Computed values

## SiH3(NEt2) adsorbed on hydroxylated α-Al2O3(0001), with 15.3 bridging OH per nm², molecularly adsorbed at 0.73 per nm²
r²SCAN+rVV10 results
shortest H···N hydrogen-bond distance (surface O-H donor): 1.98 Å
largest Δr(Si–N) upon adsorption: 0.021 Å
largest Δr(C–N) upon adsorption: 0.013 Å

## Ga<sub>2</sub>O<sub>3</sub> in the amorphous state, Ga atom (bonded to 5 O; 3.86 Å from the defect) at an O vacancy (charge 0; the missing O was bonded to 3 Ga; nearest metals Ga at 1.6 Å, Ga at 1.6 Å, Ga at 3.0 Å, Ga at 3.1 Å and Ga at 3.8 Å)
LAK on r²SCAN geometries results
remark: such values missed their lab check; a learned potential made the glass
⁷¹Ga quadrupole coupling constant (C_Q): 10.2 MHz

## InN in P6<sub>3</sub>mc, Ti replacing In at the I<sub>1</sub> fault, (0001) plane,, in the q = +1 charge state
DFT-r2SCAN results
remark: not checked against measurements
dopant segregation energy at the site closest to the fault plane, taken from the side of the polar fault with the lower dopant energy, negative values meaning segregation is favored: 0.049 eV
dopant segregation energy at the most favorable site near the fault, taken from the side of the polar fault with the lower dopant energy, negative values meaning segregation is favored: 0.004 eV

## NiSi in Pnma, Ag on Ni's site
PBEsol + defect scattering theory results
remark: not checked against measurements
average residual resistivity per at.% over crystal directions, dilute limit: 1.59 μΩ cm per at.%